rhombohedral Te4O9 in R-3 was studied in DFT-PBEsol, where its computed largest spacing between adjacent energy levels near the Fermi level equals 2.256 eV and its computed energy gap between occupied and unoccupied states equals 2.256 eV. Within DFT (LDA), the (100) surface plane of orthorhombic In4GaAsSb4 in Imm2 (9.0 Å thick film) is found to have a computed direct band gap of 0.481 eV. In_{Bi} (next to 8 Bi and 4 Sr) in tetragonal SrCaBi6 in P4/mmm (1/24 substitution) was studied in DFT-r2SCAN (remark: doubtful), where its ΔE_sub equals -0.07 eV. Within DFT-r2SCAN, He_{i}^{0} in tetragonal Y3Si2 in P4/mbm (supercell of 30 atoms, under yttrium-rich conditions) is found to have a formation energy E_f of 1.82 eV. V_{La}^{0} in orthorhombic LiLaGe2 in Pnma (32 atoms/cell) was studied in DFT-PBEsol, where its N(E) within ~0.4 eV of EF equals 0.266 states/eV per atom. Within BLYP, the (110) surface plane of tetragonal CoPd4Al5 in P4/mmm (8.5 Å thick film) is found to have a N(E) within ~0.2 eV of EF of 0.397 states/eV per atom, a spin polarisation near the Fermi level of -6.35 % and a maximum local spin moment of 0.311 Bohr magnetons. A neutral Se interstitial in Y4ZnSe3 in Pm-3m (32-atom cell, from the pure elements) was studied in DFT-HSE06 (remark: doubtful: it includes the strain energy of another functional's geometry), where its formation energy E_f equals 0.53 eV. Within DFT-r2SCAN, Fe_{Ni} (site 1 of 3) in orthorhombic Y4RhNi3 in Pmm2 (1/12 substitution) is found to have a N(E) within ~0.4 eV of EF of 0.694 states/eV per atom, a spin polarisation near the Fermi level of -5.84 %, a net spin magnetic moment per cell of 2.275 Bohr magnetons and a maximum local spin moment of 2.688 Bohr magnetons. In substituting for Sr (10-fold site) in Sr3V2O8 in R-3m (1 in 6) was studied in DFT-r2SCAN, where its ΔE_sub equals 5.86 eV. V_{Al}^{0} (next to 5 Al, 5 Co and 4 Ru) in tetragonal RuCo3CuAl3 in P4mm (32-atom host supercell, chemical potentials taken from the elemental phases) was studied in DFT-PBEsol (remark: doubtful), where its formation energy E_f equals 3.72 eV. Within HSE06+D3, an atomically thin sheet of monoclinic antimony trisulfide in P2_1/c (2-layer slab) is found to have an E_vac − E_VBM of 6.25 eV. monoclinic SnSi2N4 in Pm was studied in DFT-PBEsol, where its average volume per atom equals 12.2 Å^3/atom.